Computed values

With DFT (PBEsol), we obtain for ordered Mg₀.₅Zn₀.₅O in #166 an atomic volume of 10 Å³ per atom.
Calculations on a (112̄0) slab of RbSrCO₃F (~8 Å thick, outermost O replaced by S) with LAK yield an electron affinity (EA) of 2.1 eV.
Calculations on neutral sodium on the lutetium site (NaLu) in LuNaSSe in #109 (32 atoms per supercell, pure elements as reference) with DFT (r2SCAN) yield a ΔE_f of 5.6 eV.
With DFT (PBEsol), we obtain for the (101) face of RuNiSi₄ in #123 (12.7-Å-thick slab) a work function Φ of 5.0 eV.
With DFT (PBE), we obtain for Cu₆In₃ScGa₂O₁₂ in #162 (remark: doubtful: it includes the strain energy of another functional's geometry) an energy of mixing ΔE_mix (reference states: Cu₂InGaO₄ and Cu₂InScO₄, both in space group P3̄m1) of 7.609 meV atom⁻¹.
Calculations on the (101̄0) face of WAl₅ in #182 (12.8-Å-thick slab) with DFT (PBE) yield a density of states within about 0.2 eV of the Fermi energy of 0.350 states/eV per atom.
Calculations on In3GaSe4 in Cm with HSE06@PBE yield a calculated minimum direct band gap of 0.924 eV.
Calculations on ordered Sn₁.₅Ge₀.₅C in #186 with AM05 yield a density of states within about 0.4 eV of the Fermi energy of 0.219 states/eV per atom.
With DFT (LDA), we obtain for the (100) surface of HInO2 in Pmn21 (4.9 Å film) an E_surf of 1.6 J m-2.
Calculations on a (100) slab of VReSi₄ (~8 Å thick ({001} of the parent tetragonal lattice), outermost Si replaced by Sn) with DFT (PBE) yield a density of states within about 0.2 eV of the Fermi energy of 0.667 states/eV per atom.
With DFT (PBE), we obtain for the (001) face of B1 ScN (4.5-Å-thick slab) an IP of 3.3 eV.
Calculations on the (112̄0) face of ordered GeS₀.₅Te₀.₅ in #160 (10.0-Å-thick slab) with DFT (LDA) yield an IP of 4.9 eV.
With DFT (PBEsol), we obtain for Hf₂Ti₂AuZn in #8 an E_f of -0.3 eV per atom.
Calculations on Ge₁₁Si in #156 with GFN1-xTB (tight binding) yield a shear modulus (VRH average) of 33.83 GPa, a modulus of elasticity (Hill average) of 87.29 GPa, a C11 of 118.4 GPa, a C12 of 47.64 GPa and a C13 of 42.17 GPa.
With PET-OMat-S (machine-learned potential), we obtain for a neutral vacancy on the strontium sublattice (VSr) in SrZrN₂ in #166 (28 atoms per supercell, pure elements as reference) a ΔE_f of 3.8 eV.
Calculations on the (110) face of B2 CuZn (10.5-Å-thick slab) with DFT (PBE) yield a density of states within about 0.2 eV of the Fermi energy of 0.304 states/eV per atom.
Calculations on C substituting for N (site 7 of 8) in SnGe3Si2N8 in Pm (1 in 16) with DFT (r2SCAN) yield a calculated maximum gap around the Fermi energy of 1.297 eV and a calculated highest occupied to lowest unoccupied eigenvalue gap of 1.086 eV.
Calculations on gallium-site germanium (GeGa) (site 3 of 3) in ordered In₀.₅Ga₁.₅O₃ in #146 (1 of 12 replaced) with DFT (PBE) yield a calculated maximum gap around the Fermi energy of 1.895 eV and a calculated highest occupied to lowest unoccupied eigenvalue gap of 0.000 eV. Experiment gives In0.5Ga1.5O3 (alloy) a band gap of 4.55 eV (film).
Calculations on a neutral vacancy on the indium sublattice (VIn) (site 2 of 2) in In₂GaAlAs₄ in #160 (32 atoms per supercell, pure elements as reference) with DFT (PBE) (remark: doubtful: it includes the strain energy of another functional's geometry) yield a ΔE_f of 2.3 eV.
Calculations on Al₂InGaP₃As in #8 with DFT (PBE) yield an atomic volume of 23 Å³ per atom.
Calculations on the (100) surface of β-Sn in I41/amd (14.8 Å film) with DFT (LDA) (remark: doubtful: it includes the strain energy of another functional's geometry) yield an E_surf of 0.6 J m-2. When Sn (I41/amd) is measured, the mean surface energy is 0.685 J/m² (in Sn vapour, wire stretching).
Calculations on tin-site gallium (GaSn) in AgSnSe₂ in #166 (1 of 7 replaced) with DFT (PBE) yield a density of states within about 0.4 eV of the Fermi energy of 0.273 states/eV per atom.
Calculations on a neutral tin interstitial (Snᵢ) in ordered SnS₁.₇₅Te₀.₂₅ in #160 (24 atoms per supercell, pure elements as reference) with PW91 (remark: doubtful: it includes the strain energy of another functional's geometry) yield a ΔE_f of 0.3 eV.
With MACE-MPA-0 (machine-learned potential), we obtain for Co₅Cu in #189 a C44 of 65.63 GPa and a Poisson's ratio (Hill) of 0.306.